DFT results

At the r²SCAN+D3(BJ) level, a neutral Pt-on-Se antisite (site 2 of 3) in Pt5S5Se3Te2 (P3m1) (45-atom cell, from the pure elements) shows a formation enthalpy of 1.02 eV.
At the DFT (LDA) level, neutral Vac_{O} (next to 1 Mo and 1 V) in Mo2NbVO10 (P4mm) (28-atom cell, chemical potentials of the pure elements) (remark: doubtful: it includes the strain energy of another functional's geometry) shows a formation enthalpy of 3.68 eV.
According to SevenNet-l3i5 (machine-learned potential), neutral Rh_{Fe} in PdRhFe2 (P4/mmm) (32-atom cell, chemical potentials of the pure elements) has a formation enthalpy of 0.65 eV.
According to DFT-PBEsol, neutral Al_{Cu} in Al3CuAgPt (Pmm2) (24-atom cell, chemical potentials of the pure elements) has a formation enthalpy of 0.31 eV.
At the vdW-DF level, a neutral Y vacancy (11-fold site) in Y6RuSb2 (P-62m) (27-atom cell, from the pure elements) (remark: doubtful: it includes the strain energy of another functional's geometry) shows a formation enthalpy of 1.44 eV.
According to DFT-r2SCAN, neutral V_{N} (next to 2 Al, 1 Ga and 3 Sc) in ordered Sc0.5Ga0.25Al0.25N (C2/m) (32-atom cell, chemical potentials of the pure elements) has a formation enthalpy of 4.16 eV.
According to DFT-PBEsol, neutral V_{P} (site 3 of 6) in Ga3In4P6As (Cm) (42-atom cell, chemical potentials of the pure elements) has a formation enthalpy of 3.14 eV.
According to r²SCAN+rVV10, neutral Se_{S} (site 1 of 5) in Mo3S5Se (P3m1) (36-atom cell, chemical potentials of the pure elements) has a formation enthalpy of 0.46 eV.
According to DFT-HSE06, neutral V_{Au} (site 2 of 5) in Au9Ti (C2/m) (30-atom simulation cell, Au-rich chemical potentials) (remark: doubtful: it includes the strain energy of another functional's geometry) has a formation enthalpy of 0.68 eV.
According to r²SCAN+rVV10, neutral V_{O} in TlWOBr4 (C2/m) (28-atom cell, chemical potentials of the pure elements) (remark: doubtful) has a formation enthalpy of 5.68 eV.
According to DFT-PBEsol, neutral N_{i} in ordered Sc2AsSe0.5S0.5 (P2/m) (32-atom cell, chemical potentials of the pure elements) has a formation enthalpy of 0.69 eV.
At the DFT-r2SCAN level, neutral Ge_{Si} in ordered LaRh2Ge1.5Si0.5 (P-4m2) (40-atom cell, chemical potentials of the pure elements) shows a formation enthalpy of 0.24 eV.
At the DFT (LDA) level, neutral Li_{i} in ordered Cd0.125Zn0.875S0.75Se0.25 (P3m1) (48-atom cell, chemical potentials of the pure elements) (remark: doubtful: it includes the strain energy of another functional's geometry) shows a formation enthalpy of 0.33 eV.
At the rVV10 level, neutral Sn_{i} in SnSr2I6 (R-3m) (36-atom cell, chemical potentials of the pure elements) shows a formation enthalpy of 2.58 eV.
At the r²SCAN+SOC level, neutral V_{Ag} in Cu3Ag (P4/mmm) (32-atom simulation cell, Cu-rich chemical potentials) shows a formation enthalpy of 1.09 eV.
According to PET-OMat-S (machine-learned potential), neutral V_{Br} (4-fold site) in ScNaRb2Br6 (I4/m) (30-atom cell, chemical potentials of the pure elements) has a formation enthalpy of 3.06 eV.
At the DFT-r2SCAN level, neutral V_{Ge} (next to 1 Si and 3 Sn) in SnGe4Si9 (R3m) (42-atom cell, chemical potentials of the pure elements) shows a formation enthalpy of 0.75 eV.
According to DFT-HSE06, neutral V_{La} in LaK2RbBr6 (R3) (40-atom cell, chemical potentials of the pure elements) (remark: doubtful: it includes the strain energy of another functional's geometry) has a formation enthalpy of 11.83 eV.
According to DFT (LDA), neutral antisite vanadium on the lithium sublattice (next to 4 Li, 4 N and 2 V) in α-lithium nitridovanadate (48-atom cell, chemical potentials of the pure elements) (remark: doubtful: it includes the strain energy of another functional's geometry) has a formation enthalpy of 1.82 eV.
According to DFT-PBEsol, neutral Rh_{Ru} in CoRhRu (P3m1) (27-atom cell, chemical potentials of the pure elements) has a formation enthalpy of -0.21 eV.
At the r²SCAN+D3(BJ) level, neutral V_{Ba} in NbBa2Li3N4 (C2/c) (60-atom cell, chemical potentials of the pure elements) shows a formation enthalpy of 5.11 eV.
According to DFT-HSE06, neutral Sr_{i} in strontium gallate (I-42d) (28-atom cell, chemical potentials of the pure elements) (remark: doubtful: it includes the strain energy of another functional's geometry) has a formation enthalpy of 2.98 eV.
At the BEEF-vdW level, neutral V_{Ta} in Pt4Ta (C2/m) (30-atom simulation cell, Pt-rich chemical potentials) (remark: doubtful: it includes the strain energy of another functional's geometry) shows a formation enthalpy of 1.21 eV.
At the DFT-PBEsol level, a neutral S interstitial in TiSn3S7Se (R3m) (24-atom cell, from the pure elements) (remark: doubtful: the cell, or its vacuum, may be too small for this result) shows a formation enthalpy of 0.61 eV.
According to DFT-HSE06, neutral V_{Ca} in NiMnCaP2 (I-4m2) (25-atom cell, chemical potentials of the pure elements) (remark: doubtful: it includes the strain energy of another functional's geometry) has a formation enthalpy of 2.93 eV.
At the PET-OMat-S (machine-learned potential) level, neutral V_{Ge} (site 8 of 8) in ordered Sn0.375Si0.125Ge0.5 (Cm) (48-atom cell, chemical potentials of the pure elements) (remark: doubtful: a label or description may not fit the structure that was computed) shows a formation enthalpy of 1.64 eV.
At the SevenNet-0 (machine-learned potential) level, a neutral O vacancy in Cs3AuO (P63/mmc) (30-atom cell, from the pure elements) shows a formation enthalpy of 2.31 eV.
According to DFT-PBEsol, neutral Zn_{Pt} in GaZn2PtSc4 (R-3m) (32-atom cell, chemical potentials of the pure elements) has a formation enthalpy of 1.78 eV.
According to PET-MAD-S 1.6 (machine-learned potential), neutral Cu_{Pt} (6-fold site) in Cu2Pt7Ca3 (C2/m) (36-atom cell, chemical potentials of the pure elements) has a formation enthalpy of 0.74 eV.
At the DFT-PBEsol level, a neutral Cu vacancy in K3Cu3As2 (R-3m) (32-atom cell, from the pure elements) shows a formation enthalpy of 0.77 eV.
At the DFT-r2SCAN level, neutral V_{Pt} (site 3 of 3) in ZnPt3La4 (Pmm2) (32-atom cell, chemical potentials of the pure elements) shows a formation enthalpy of 2.90 eV.
According to DFT-PBEsol, neutral V_{Hf} (site 3 of 3) in MoHf3C2Si2 (P3m1) (32-atom cell, chemical potentials of the pure elements) has a formation enthalpy of 4.96 eV.